Simulation summary

1. bixbyite In2O3 in Ia-3, N on O's site next to a vacancy of In, charge +1, spin 1/2, on the In site with 6 O at a mean 2.19 Å, about C1 symmetry, nucleus: In with 6 O at 2.15 to 2.33 Å, 3.49 Å from the atom with the most spin: DD-PBE0 on HSE06 geometries (remark: this charge is never the stable one) C_Q(¹¹⁵In) 191 MHz, Voronoi spin population of the atom 0.003 electrons
2. α-cristobalite SiO2(101) surface with 4.9 single silanol groups per nm², band of the symmetric Si-C stretch of CH3 bonded to Si (one mode per cell) at the reacting site after the step O-H* + SiMe3(NMe2) → O-SiMe3* + HNMe2, computational cell 1.6 nm² in area: rev-vdW-DF2 (remark: not checked against measurements; the product may have lower forms; less sure, as it couples to atoms that were held) IR band intensity per simulation cell (electric field along the surface normal) 4.0 km/mol
3. aqueous Si-N scission of Si(NHSiH3)(NH2)2-NH2 (SiN cluster model) by 2 HF, 3 extra explicit H2O, [preassociated etchant] = 1 M, associative mechanism: ωB97M-V/SMD//B3LYP-D4 (remark: this method missed its lab check; the change with temperature is unreliable; ωB97M-V's Si-N barriers are far below those from measured etch rates) maximum Gibbs energy rise from the reactants or any on- or off-path minimum to a later transition state at 80 °C 43.4 kJ/mol, log10(k_Eyring/s⁻¹) per bond at 80 °C with 1 mol/L pre-associated etchant 6.5
4. cubic Y2O3 in Ia-3, N on O's site, net spin 1 μB at charge +4 and 2 μB at charge +3, in a metastable form at charge +3: r2SCAN + one-dimensional multiphonon theory with HSE06 coupling (remark: it has rearranged away from the named sites; one charge is never the lowest (negative U); a lower electronic state was found; from an extrapolated curve; other routes probably dominate; such values missed their lab check badly, and real capture can be far faster) direct multiphonon-emission cross section for conduction-band electron capture at 300 K, q = +4 8.1e-19 cm²
5. HfZrO4 in Pc, Fe on Hf's site, net spin 5 μB at charge +1 and 6 μB at charge 0: DD-r2SCAN (remark: the same atoms are lower as another defect; the spin is unsure) mass-weighted displacement ΔQ between charge states +1 and 0 2.75 amu^½ Å, maximum displacement of any atom between the q = +1 and q = 0 geometries 0.22 Å
6. V_O near the GeO2/Ge(110) interface, 2-coordinated site (all Ge) in amorphous GeO2, 3.3 Å away from interface 1: HISS (remark: one site in one model; shallow levels aren't counted) single stable charge state over the full range of E_F in the Ge gap 0.00 e
7. the aqueous cleavage of the Si-H bond of SiH3-H by HF2⁻ with NH4⁺, 3 further explicit waters, etchant at 1 mol/L, its parts already together, associative path: LC-ωPBE-D3(BJ)/SMD//B3LYP-D4 (remark: this method missed its lab check) G_rel of the reactant complex (RC) at 25 °C, with the infinitely separated reactants set to zero 23.8 kJ/mol, Gibbs free energy of the first transition state (Si-F bond formation and 2 H transfers) relative to the separated reactants at 25 °C 70.0 kJ/mol, ΔG(separated reactants → intermediate adduct) at 25 °C 65.1 kJ/mol, Gibbs energy change from the separated reactants to transition state 2 (Si–H bond scission accompanied by hydrogen transfer) at 25 °C 73.8 kJ/mol, G(product complex) − G(separated reactants) at 25 °C -52.4 kJ/mol
8. cubic boron arsenide in #216, V(As) center, μ_tot(q = +1) = 0 μB, μ_tot(q = 0) = 1 μB: r2SCAN + one-dimensional multiphonon theory with HSE06 coupling (remark: the same atoms are lower as another defect; other routes probably dominate; such values missed their lab check badly, and real capture can be far faster) hole capture cross section by direct multiphonon emission at 300 K for the defect in charge state 0 5.4e-22 cm²
9. cuprite (copper(I) oxide), N(i) diffusion, path: the lowest for long-range travel, charge +1: r2SCAN (remark: a rival form or path lies close; not checked against measurements) ΔV_m (> 0 if the migration barrier rises under compression) -4.3 Å³
10. polar orthorhombic (Pca21) Hf0.5Zr0.5O2 with uncompensated vacancies on 3.12% of the O sites, clamped to the polar phase's (111) plane at +2% biaxial strain, in its own lowest orientation, one quasi-random Hf16Zr16O62 cell: r2SCAN+rVV10 Hf effective coordination number 6.6, mean Hf bond length 2.143 Å, Zr effective coordination number 6.3, mean Zr bond length 2.150 Å, O effective coordination number 3.4, mean O bond length 2.146 Å
11. F-43m BAs with [S_As] = 2.3×10²¹ cm⁻³ (6.25% of As sites), regularly spaced neutral dopants, constrained to the pristine r2SCAN cell, no SO coupling: LAK on r2SCAN geometries (remark: the same calculation in HSE06 missed its lab check) electron Drude effective mass 0.437 m₀, ω_p (unscreened) 2.69 eV
12. V adatom on a free-standing GaSe monolayer containing a single top-layer Se vacancy, at the lowest-energy site: r2SCAN+rVV10 z − z_mid, with z_mid the mid-plane of the sheet 0.08 Å, Bader effective charge of V, positive for electron loss 0.80 e, m_Hirshfeld(V) 0.99 μB, total spin moment of the cell 1 μB, r_min(V–Ga) 2.42 Å, r_min(V–Se) 2.70 Å
13. Si on the Cu site at the metastable θ-CuAl2(001) (Al-terminated)‖WC-type TaN(0001) (N-terminated) coincidence interface, areal solute density 1/1.08 nm⁻², commensurate 3:15 surface cells, θ = 15°, ε(TaN) = 0.1%, -3.7%: r2SCAN (remark: this method missed its lab check; an idealized interface, with no sites tried inside the TaN; the clean interface may be only metastable; a lower structure may exist; the fracture surfaces are metastable; a lower, rearranged form isn't counted; may depend strongly on the coverage; the conductor would break within itself first) effect of solute on work of separation, per solute atom, Rice-Wang (positive = cohesion-enhancing, negative = embrittling), CuAl2-side fracture surface carrying the solute 0.68 eV, W_sep(segregated) − W_sep(clean) per unit area, solute on the CuAl2 fracture surface 0.10 J m⁻²
14. GaP (F-43m) with Si on 6.25% of the P sites (1.5×10²¹ cm⁻³), periodic array of neutral dopants, at the undoped r2SCAN lattice, no spin-orbit coupling: LAK on r2SCAN geometries (remark: not checked against measurements) Fermi energy below the valence band edge for jellium doping of the pure host to the same hole density 0.321 eV
15. pristine Si0.5Ge0.5(100) with buckled dimers in a p(2×2) arrangement, surface Si atom (bonded to Si and 2 Ge, and to N of the adsorbate; 0.4 Å below the adsorbate-free surface's top heavy atom) beside intact adsorbed SiMe3(NMe2), coverage = 0.82/nm2: r2SCAN on r2SCAN+rVV10 geometries (remark: one random arrangement of the alloy) Bader charge on Si in the ground state 0.47 e, Q_Bader of Si (final state, incl. core-hole charge) -0.22 e
16. silicon (100) surface in the 2×1 reconstruction with one bromine atom at each end of every dimer, etch step (*Si)2SiBr2 + H2O(g) → (*Si)SiBr2(OH) + *SiH (H2O breaking the Si-Si back bond; once the site has reacted with 1 Br2), simulation box with 1.18 nm² in-plane area: HSE06-D3(BJ)//r2SCAN+rVV10 with a ωB97M-V cluster correction (remark: r2SCAN+rVV10 missed its lab check on barriers; includes the strain of a crowded layer; one ligand starts as a bridge to another atom; other bonds change too) ΔE‡ relative to the adsorbed reactants 0.53 eV, ΔE_TS vs. isolated reactants 0.32 eV, reverse barrier 1.94 eV, E_a,overall (largest value of later-state energy minus earlier-state energy) 0.53 eV